Computed values

mBEEF run on B2 MnPd in Pm-3m, #221, -2% (110) biaxial strain (remark: not the ground state; doubtful) finished: mean Fermi speed = 5.782 10⁵ m/s
DFT-LDA run on MgYAuGa in F-43m, #216, ε = +2% along [110], all other strain components zero finished: mean Fermi speed = 8.298 10⁵ m/s, E(ε) − E(0) = 3.173 meV/atom, uniaxial normal stress (compression negative) = 2.643 GPa
r2SCAN+rVV10 run on MgScPdSn in F-43m, #216 (remark: doubtful) finished: mean Fermi speed = 6.328 10⁵ m/s
HSE06 hybrid DFT run on Ba2ZnCu in P4/mmm, on the lattice of Ba2AuCu (remark: doubtful) finished: mean Fermi speed = 4.350 10⁵ m/s
HSE06 hybrid DFT run on CdNbNi2 in P4/mmm, #123 (remark: doubtful) finished: mean Fermi speed = 4.777 10⁵ m/s
mBEEF run on BaSrPdSi in R3m (remark: doubtful) finished: mean Fermi speed = 3.167 10⁵ m/s
GGA-PBEsol run on CaYPt2 in P4/mmm, #123, ε = +1.5% along [001], all other strain components zero (remark: doubtful) finished: mean Fermi speed = 6.724 10⁵ m/s
HSE06 hybrid DFT run on HgYAuGa in F-43m, #216, using the MgYAuGa cell parameters (remark: doubtful) finished: mean Fermi speed = 9.655 10⁵ m/s
HSEsol run on NiAu3 in P4/mmm, #123 (remark: doubtful) finished: mean Fermi speed = 8.193 10⁵ m/s
GGA-PBEsol run on Ir2InGa in P4/mmm (remark: doubtful) finished: mean Fermi speed = 7.885 10⁵ m/s
r2SCAN meta-GGA run on ordered AuCd0.5Zn0.5 in P4/mmm, #123 (remark: doubtful) finished: mean Fermi speed = 12.94 10⁵ m/s
r2SCAN meta-GGA run on MgScGe2 in P4/mmm (remark: doubtful) finished: mean Fermi speed = 7.138 10⁵ m/s
HSE06 hybrid DFT run on CaAuB in P-6m2 (remark: doubtful) finished: mean Fermi speed = 6.747 10⁵ m/s
r2SCAN meta-GGA run on Ir2ZnSi in P4/mmm (remark: doubtful) finished: mean Fermi speed = 6.512 10⁵ m/s, bulk resistivity × MFP, c direction = 8.335 10⁻¹⁶ Ω m²
optB88-vdW run on LiCu3 in Pmm2, #25, using the PdCu3 cell parameters (remark: doubtful) finished: mean Fermi speed = 8.659 10⁵ m/s
HSE06 hybrid DFT run on L12 Pt3Ag in Pm-3m, +1.6% uniaxial strain along [001], other dimensions held finished: mean Fermi speed = 5.434 10⁵ m/s, E(ε) − E(0) = 3.319 meV/atom, uniaxial normal stress (compression negative) = 4.135 GPa